formula, symmetry, case, theory, remark, result
CuInSiS4, "I-4, no. 82", -, r2SCAN meta-GGA, -, Cu root mean square displacement (1D RMSD) at 0 K 0.054 Å; In root mean square displacement (1D RMSD) at 0 K 0.041 Å; Si root mean square displacement (1D RMSD) at 0 K 0.049 Å; S root mean square displacement (1D RMSD) at 0 K 0.053 Å
CuScS2 (copper scandium sulfide), "P3m1, no. 156", -, r2SCAN meta-GGA, -, n_o 3.055; index of refraction for c-polarized light 3.056
TlInS2-III, P63/mmc, -, r2SCAN with spin–orbit coupling, "The undoped crystal's own electrons and holes change the coefficient by 10 μV/K or more up to 10¹⁸ per cm³ at 600 K and up to 10¹⁹ at 900 K, and the second set's often at heavier doping and lower temperature too. Those values hang on the gap, and on giving electrons and holes the same relaxation time. r2SCAN usually makes a gap too narrow. HSE06 gives these bands a gap of 0.82 eV", intrinsic carrier conc. (T = 300 K) 5.8e+14 cm⁻³; intrinsic carrier conc. (T = 600 K) 2.7e+17 cm⁻³; intrinsic carrier conc. (T = 900 K) 2.8e+18 cm⁻³
Zn2AlO2N, "Cmc21, no. 36", n-type carriers, r2SCAN with spin–orbit coupling, -, thermoelectric power (TEP) at 900 K with doping of 1e+18 per cubic centimetre -474 μV/K; thermoelectric power (TEP) at 900 K with doping of 1e+19 per cubic centimetre -280 μV/K; thermoelectric power (TEP) at 900 K with doping of 1e+20 per cubic centimetre -113 μV/K
MgSc2HfN4 (magnesium scandium hafnium nitride), "P2/m, no. 10", -, r2SCAN with spin–orbit coupling, "The undoped crystal's own electrons and holes change the coefficient by 10 μV/K or more up to 10¹⁸ per cm³ at 300 K, up to 10²⁰ at 600 K and up to 10²⁰ at 900 K, and the second set's often at heavier doping and lower temperature too. Those values, of which some even have their sign reversed, hang on the gap, and on giving electrons and holes the same relaxation time. r2SCAN usually makes a gap too narrow. HSE06 gives these bands a gap of 0.72 eV", intrinsic thermopower at 300 K with a scattering rate proportional to the density of states -253 μV/K; intrinsic thermopower at 600 K with a scattering rate proportional to the density of states -187 μV/K; intrinsic thermopower at 900 K with a scattering rate proportional to the density of states -156 μV/K
RbCu3S2 (rubidium copper sulfide), "C2/m, no. 12", -, r2SCAN meta-GGA, -, wavenumber of the most intense infrared band 173 1/cm; intensity of the strongest infrared line 278 km/mol; combined IR intensity of all vibrational modes 727 km/mol; highest polar longitudinal optical phonon frequency 315 1/cm
NaBeSb, P63/mmc, at 600 K, r2SCAN meta-GGA, -, a-axis lattice thermal conductivity of a single 100 nm grain 3.2 W/(m K); b-axis κ_ph within one 100 nm crystallite 3.2 W/(m K); phonon thermal conductivity in the c direction inside one 100 nm grain 0.52 W/(m K)
LiNdGe (lithium neodymium germanide), "P-62m, no. 189", -, HSE06 hybrid DFT, -, undoped conductivity σ along lattice vector a divided by scattering time τ at 300 K 1.8 ×10¹⁸ per Ω m s; undoped conductivity σ along lattice vector a divided by scattering time τ at 600 K 3.6 ×10¹⁸ per Ω m s; undoped conductivity σ along lattice vector a divided by scattering time τ at 900 K 5.5 ×10¹⁸ per Ω m s; intrinsic c-axis conductivity per unit relaxation time (σ_c/τ) at T = 300 K 11 ×10¹⁸ per Ω m s; intrinsic c-axis conductivity per unit relaxation time (σ_c/τ) at T = 600 K 23 ×10¹⁸ per Ω m s; intrinsic c-axis conductivity per unit relaxation time (σ_c/τ) at T = 900 K 35 ×10¹⁸ per Ω m s
intermetallic Y10RhAl3, "P63/mmc, no. 194", -, r2SCAN meta-GGA, -, pressure dependence ∂ν_i/∂P of the highest-frequency vibration 9.2 cm-1/GPa; mode gamma of the highest-energy phonon 2.05; lowest Grüneisen parameter among modes from 50 cm-1 upward 0.1; bulk modulus B 54 GPa
ScFe2Si2 (scandium iron silicide), "Pbcm, no. 57", -, r2SCAN meta-GGA, without LO-TO splitting, highest-frequency Γ mode without LO–TO splitting 494 1/cm
ordered CdTe0.2S0.8, "I-4m2, no. 119", -, r2SCAN+rVV10, -, NN Cd–S separation 2.54 Å; NN Cd–Te separation 2.78 Å
CuCrF5, C2/c, -, r2SCAN+U, without LO-TO splitting, highest-frequency Γ mode without LO–TO splitting 655 1/cm